First-principles data

| crystal | space group | case | theory | remark | γ_surf [J/m^2] |
|---|---|---|---|---|---|
| titanium molybdenum carbide (Ti3MoC4) | R-3m | (11-20)-oriented surface, t_film = 4.6 Å | MACE-MPA-0 (machine-learned potential) | - | 3.22 |
| Heusler CuNi2Sb | - | (110)-oriented surface, t_film = 10.4 Å | DFT-PBEsol | - | 1.21 |
| calcium copper arsenide (CaCuAs) | P-6m2 | (11-20)-oriented surface, t_film = 6.1 Å | SevenNet-0 (machine-learned potential) | - | 0.84 |
| ordered YGa0.2Al0.8 | P4/mmm | (101)-oriented surface, t_film = 10.5 Å | DFT (r2SCAN) | - | 1.39 |
| La2Cu3Si | P63/mmc | (10-10) surface, 9.5 Å film | DFT (r2SCAN) | - | 0.98 |
| cadmium mercury telluride (Cd2HgTe3) | Imm2 | (010)-oriented surface, t_film = 13.8 Å | r2SCAN+D3(BJ)-ATM+SOC | doubtful: it includes the strain energy of another functional's geometry | 0.35 |
| MgGa2 intermetallic | P6_3/mmc | (0001)-oriented surface, t_film = 13.6 Å | DFT-PBEsol | - | 1.44 |
| Pt4AuSn | P21/m | (001) surface, 6.9 Å film | DFT (r2SCAN) | - | 1.09 |
| Rh3NiGa2 intermetallic | P4/mmm | (110)-oriented surface, t_film = 6.3 Å | PET-OMat-S (machine-learned potential) | - | 1.46 |
| Ca2Zn3 intermetallic | Immm | (100)-oriented surface, t_film = 6.6 Å | PET-OMAD-S (machine-learned potential) | - | 0.77 |
| lanthanum palladium arsenide (LaPdAs) | P6_3/mmc | (11-20)-oriented surface, t_film = 6.5 Å | DFT-PBEsol | - | 1.34 |
| calcium zinc arsenide (CaZnAs) | C2/m | (100)-oriented surface, t_film = 9.8 Å | HISS | doubtful: it includes the strain energy of another functional's geometry | 1.03 |
| zirconium tin telluride (ZrSnTe4) | Imma | (110)-oriented surface, t_film = 8.4 Å | r2SCAN+SOC | doubtful: it includes the strain energy of another functional's geometry | 0.22 |
| Ta2NbMo5 intermetallic | I4/mmm | (100)-oriented surface, t_film = 9.0 Å | hybrid DFT (HSE06) | doubtful: it includes the strain energy of another functional's geometry | 3.06 |
| gold indium antimonide (Au4In2Sb) | R-3m | (10-11)-oriented surface, t_film = 15.6 Å | WC | doubtful: it includes the strain energy of another functional's geometry | 0.45 |
| monoclinic HfO2 | P2_1/c | (110)-oriented surface, t_film = 7.2 Å | DFT-PBEsol | - | 1.43 |
| indium bismuth telluride (InBi3Te4) | I4/mmm | (100)-oriented surface, t_film = 6.4 Å | HSE03 | doubtful: it includes the strain energy of another functional's geometry | 0.20 |
| TaWN2 | Cmc21 | (110) surface, 8.1 Å film | hybrid DFT (HSE06) | doubtful: it includes the strain energy of another functional's geometry | 2.31 |
| CMo3NTa | Imm2 | (100)-oriented surface, t_film = 6.4 Å | MACE-MPA-0 (machine-learned potential) | - | 2.14 |
| Ga2SnBi2 intermetallic | I4/mmm | (101)-oriented surface, t_film = 11.2 Å | MACE-MPA-0 (machine-learned potential) | - | 0.31 |
| Ti2MoAl3 intermetallic | Cmmm | (100)-oriented surface, t_film = 6.1 Å | r2SCAN+SOC | doubtful: it includes the strain energy of another functional's geometry | 1.84 |
| MgY2F8 | C2/m | (001) surface, 12.9 Å film | DFT (r2SCAN) | - | 0.80 |
| Ag4SbSe4 | C2/m | (110)-oriented surface, t_film = 14.7 Å | rMS-RPBEl | doubtful: it includes the strain energy of another functional's geometry | 0.05 |
| iridium nickel oxide (IrNiO4) | P2/c | (001)-oriented surface, t_film = 10.0 Å | PET-OMat-S (machine-learned potential) | - | 1.21 |